Task: estimate the SevenNet-0+D3(BJ) (machine-learned potential) result for ZrGeSi2O8 in I-4, tetragonal (-0.75% biaxial strain in the (001) plane).
Answer: energy difference ΔE with respect to the unstrained lattice 1.333 meV per atom and mean biaxial stress (tension positive) -3.071 GPa

Q: What does Stillinger-Weber (force field) give for wurtzite CdS in P63mc (+2% biaxial strain in the (0001) plane, other dimensions held)?
A: The energy difference ΔE with respect to the unstrained lattice is 9.186 meV per atom and the mean biaxial stress (tension positive) is 2.860 GPa.

Q: What does SevenNet-0 (machine-learned potential) give for InFeO3 in R32 (+1.5% uniaxial strain along [0001])?
A: The energy difference ΔE with respect to the unstrained lattice is 1.221 meV per atom and the applied uniaxial stress (σ > 0 for tension) is 2.213 GPa.

Task: estimate the MACE-MPA-0 (machine-learned potential) result for Pt2ZnAg in P4/mmm, tetragonal (-1% biaxial strain in the (001) plane).
Answer: energy difference ΔE with respect to the unstrained lattice 1.635 meV per atom and mean biaxial stress (tension positive) -1.706 GPa

Task: estimate the GFN1-xTB (tight binding) result for PdNi3Si4 in Pm, monoclinic (+3% biaxial strain in the (001) plane, other dimensions held) (remark: doubtful: it relaxed to a cell whose proportions differ from the given one's by over 8%).
Answer: energy difference ΔE with respect to the unstrained lattice 17.04 meV per atom and mean biaxial stress (tension positive) 5.591 GPa

Task: estimate the GFN1-xTB (tight binding) result for Ge3Si7 in Imm2 (-1.5% biaxial strain in the (001) plane).
Answer: energy difference ΔE with respect to the unstrained lattice 4.025 meV per atom and mean biaxial stress (tension positive) -1.923 GPa

Q: What does GGA-PBEsol give for ordered In0.75Ga0.25Te in I422, tetragonal (+2.25% biaxial strain in the (001) plane)?
A: The energy difference ΔE with respect to the unstrained lattice is 4.426 meV per atom and the mean biaxial stress (tension positive) is 1.056 GPa.

Task: estimate the GGA-PBE result for ordered Sc0.8Al0.2N in R-3m, rhombohedral (-3.6% biaxial strain in the (0001) plane).
Answer: energy difference ΔE with respect to the unstrained lattice 47.27 meV per atom and mean biaxial stress (tension positive) -20.44 GPa

Task: estimate the CHGNet 0.3.0+D3(BJ) (machine-learned potential) result for hafnium trisulfide (HfS3) in P2_1/m, monoclinic (-3% uniaxial strain along [001], other dimensions held).
Answer: energy difference ΔE with respect to the unstrained lattice 4.238 meV per atom and applied uniaxial stress (σ > 0 for tension) -2.530 GPa

Task: estimate the PET-MAD-S 1.6 (machine-learned potential) result for HfCoIr2Si4 in Pm (+3% biaxial strain in the (001) plane).
Answer: energy difference ΔE with respect to the unstrained lattice 20.02 meV per atom and mean biaxial stress (tension positive) 7.200 GPa

Task: estimate the PET-OMAD-S (machine-learned potential) result for ordered Ga0.5Al0.5P0.5Sb0.5 in Pmm2, orthorhombic (+4.5% shear strain between [010] and [001]).
Answer: energy difference ΔE with respect to the unstrained lattice 6.507 meV per atom and shear stress τ 1.894 GPa

Task: estimate the PET-OMAD-S (machine-learned potential) result for GeTi3O8 in R3m (+1.2% biaxial strain in the (0001) plane).
Answer: energy difference ΔE with respect to the unstrained lattice 2.408 meV per atom and mean biaxial stress (tension positive) 1.392 GPa

Q: What does rigid-ion Morse (force field) give for zinc metasilicate (ZnSiO3) in Imm2, orthorhombic (+2.4% biaxial strain in the (100) plane, other dimensions held)?
A: The energy difference ΔE with respect to the unstrained lattice is 13.47 meV per atom and the mean biaxial stress (tension positive) is 9.104 GPa.

Q: What does GGA-PBEsol give for ordered Ta0.4Nb0.6N in P-6m2, hexagonal (+1.2% biaxial strain in the (0001) plane)?
A: The energy difference ΔE with respect to the unstrained lattice is 7.295 meV per atom and the mean biaxial stress (tension positive) is 9.096 GPa.

Q: What does Tersoff (force field) give for GeSi3 in Imm2 (+1.5% biaxial strain in the (010) plane, other dimensions held)?
A: The energy difference ΔE with respect to the unstrained lattice is 6.442 meV per atom and the mean biaxial stress (tension positive) is 3.235 GPa.

Q: What does MACE-MPA-0 (machine-learned potential) give for alpha-lithium nitride (-1% biaxial strain in the (0001) plane)?
A: The energy difference ΔE with respect to the unstrained lattice is 1.211 meV per atom and the mean biaxial stress (tension positive) is -1.828 GPa.

Q: What does Stillinger-Weber (force field) give for a two-dimensional structure of MoSSe (-1% biaxial strain in its plane)?
A: The energy difference ΔE with respect to the unstrained lattice is 2.489 meV per atom and the average in-plane stress σ_2D (+ tensile, − compressive) is -1.360 N/m.

Task: estimate the SevenNet-0 (machine-learned potential) result for VTa2NbO8 in Cmm2 (+2% biaxial strain in the (001) plane).
Answer: energy difference ΔE with respect to the unstrained lattice 7.523 meV per atom and mean biaxial stress (tension positive) 4.971 GPa

Task: estimate the PET-MAD-S 1.6 (machine-learned potential) result for Ga2AlN3 in Cc, monoclinic (-3% biaxial strain in the (001) plane, other dimensions held).
Answer: energy difference ΔE with respect to the unstrained lattice 33.24 meV per atom and mean biaxial stress (tension positive) -17.13 GPa

Q: What does PET-OMat-S (machine-learned potential) give for In5N2Sb3 in I-4m2, tetragonal (+1.6% biaxial strain in the (001) plane, other dimensions held)?
A: The energy difference ΔE with respect to the unstrained lattice is 4.919 meV per atom and the mean biaxial stress (tension positive) is 1.769 GPa.

Task: estimate the GGA-PBEsol result for a two-dimensional structure of ordered Hf0.75Ti0.25S2 (-2% biaxial strain in its plane).
Answer: energy difference ΔE with respect to the unstrained lattice 9.344 meV per atom and average in-plane stress σ_2D (+ tensile, − compressive) -2.155 N/m

Task: estimate the PET-OMat-S (machine-learned potential) result for L21 VFe2Al (-4.5% uniaxial strain along [001]).
Answer: energy difference ΔE with respect to the unstrained lattice 27.82 meV per atom and applied uniaxial stress (σ > 0 for tension) -17.72 GPa

Task: estimate the PET-OMAD-S (machine-learned potential) result for LaRu3Si2 in P6/mmm, hexagonal (+2.4% biaxial strain in the (0001) plane).
Answer: energy difference ΔE with respect to the unstrained lattice 5.099 meV per atom and mean biaxial stress (tension positive) -0.254 GPa

Task: estimate the GFN1-xTB (tight binding) result for ordered Sn0.2Ge0.2Si0.6 in R3m, rhombohedral (-1% biaxial strain in the (0001) plane).
Answer: energy difference ΔE with respect to the unstrained lattice 2.064 meV per atom and mean biaxial stress (tension positive) -1.163 GPa

Task: estimate the GGA-PBEsol result for aluminum antimonide (AlSb) in F-43m, cubic (+1.5% biaxial strain in the (111) plane).
Answer: energy difference ΔE with respect to the unstrained lattice 4.547 meV per atom and mean biaxial stress (tension positive) 1.652 GPa

Task: estimate the EAM (force field) result for PtNi2Cu4 in R3m, rhombohedral (+2% uniaxial strain along [0001], other dimensions held).
Answer: energy difference ΔE with respect to the unstrained lattice 3.586 meV per atom and applied uniaxial stress (σ > 0 for tension) 4.699 GPa

Q: What does Stillinger-Weber (force field) give for silicon (Si) in I-43m, cubic (+1.2% uniaxial strain along [001])?
A: The energy difference ΔE with respect to the unstrained lattice is 1.067 meV per atom and the applied uniaxial stress (σ > 0 for tension) is 1.274 GPa.

Task: estimate the LDA result for ordered InSe0.5S0.5 in R3m, rhombohedral (+1.12% shear strain between [1-100] and [0001]).
Answer: energy difference ΔE with respect to the unstrained lattice 0.160 meV per atom and shear stress τ 0.171 GPa

Task: estimate the MACE-MPA-0 (machine-learned potential) result for ordered Cd0.5Zn0.5S0.5Se0.5 in Pmc2_1, orthorhombic (+1.2% uniaxial strain along [010]).
Answer: energy difference ΔE with respect to the unstrained lattice 0.615 meV per atom and applied uniaxial stress (σ > 0 for tension) 0.663 GPa

Q: What does rigid-ion Morse (force field) give for Ba2ZrSnO6 in P4/mmm, tetragonal (+1% uniaxial strain along [110])?
A: The energy difference ΔE with respect to the unstrained lattice is 1.155 meV per atom and the applied uniaxial stress (σ > 0 for tension) is 2.529 GPa.

Task: estimate the GGA-PBEsol result for In5Sb4Bi in R3m, rhombohedral (+2.25% uniaxial strain along [0001]).
Answer: energy difference ΔE with respect to the unstrained lattice 3.431 meV per atom and applied uniaxial stress (σ > 0 for tension) 1.401 GPa

Q: What does CHGNet 0.3.0 (machine-learned potential) give for ordered Ba0.5Sr0.5TiO3 in P4mm, tetragonal (+1.5% biaxial strain in the (001) plane)?
A: The energy difference ΔE with respect to the unstrained lattice is 4.403 meV per atom and the mean biaxial stress (tension positive) is 3.584 GPa.